Computed values

r²SCAN gives a (001)-oriented surface of tetragonal Mg2FeIr2 in P4/nmm, #129 an E_surf of 0.54 J m⁻².